Simulation summary

We ran r2SCAN on La3AsO3 (space group C2/m, no. 12) and found that its electron Frohlich coupling is 2.15, its electron polaron binding is 93 meV, its hole Frohlich coupling is 2.04, its hole polaron binding is 90 meV, its hole polaron mass is 1.1 m_e and its mean longitudinal polar phonon is 42 meV.